| Compound | System | Theory | Result |
|---|---|---|---|
| Mo$_{3}$SeS$_{5}$ | free-standing 2D crystal | GFN1-xTB (tight binding) | mean in-plane Young's modulus of the sheet 78.22 N/m |
| PaSb$_{2}$ | thin film exposing the (100) face, t ≈ 9 Å, outermost Sb atoms replaced with Pb | PBEsol | work function 3.89 eV |